compound & space group & system & functional & result \\
\hline
ordered In0.5Al0.5As0.5Sb0.5 & R3m, No. 160 & (11-20) surface plane, 8.8 Å thick & HSE06 & VBM depth below vacuum 5.3 eV \\
LaCo3NiZn & P-6m2, No. 187 & - & PBEsol & spin polarization P close to the Fermi level -57.85 %; maximum site-projected spin moment 1.326 μB; enthalpy of mixing ΔH_mix from the P-6m2 end members LaNi4Zn and LaCo4Zn 16.58 meV/atom \\
SrCaSbI & P4/mmm & (110) surface, 9.9 Å film & PBEsol & surface formation energy 0.3 J m-2 \\
In2Al5AsSb6 & P1, No. 1 & - & PBE+D3 & computed maximum gap around the Fermi energy 0.644 eV; computed gap between the highest occupied and lowest unoccupied levels 0.644 eV \\